| compound | case | method | remark | leading-edge position of the O K-edge XAS at σ_abs = 0.25 Mb [eV] | centre of gravity of the oxygen K-edge X-ray absorption spectrum over 528–548 eV [eV] | E_peak (O K-edge XAS, peak 1 of 4) [eV] | O K-edge photoabsorption peak location (no. 2 of 4) [eV] | O K-edge photoabsorption peak location (no. 3 of 4) [eV] | energy of the 4th of 4 peaks in the oxygen K-edge X-ray absorption spectrum [eV] |
|---|---|---|---|---|---|---|---|---|---|
| InGaZnO4 quenched into the amorphous state at 270 K ps⁻¹ | O atom (neighbours Ga at 1.88 Å (which has 5 O), In at 2.01 Å (5 O), In at 2.09 Å (6 O)), quenched structure 8 without defects, reorganized into a lower-energy form, spectrum broadened by 1 eV, energy scale aligned using the measured ZnO peak | LAK with a full core hole on r2SCAN geometries | such values missed their lab check; a learned potential made the glass | 531.15 | 538.73 | 532.3 | 534.8 | 538.5 | 545.3 |